Calculated properties

| Crystal | Symmetry | Case | Functional | Binding energy of the first direct exciton [eV] | Lowest bright exciton energy [eV] |
|---|---|---|---|---|---|
| sulphur dioxide | Aea2 | pressurized to 1.5 GPa | HSE06+BSE | 3.527 | 3.733 |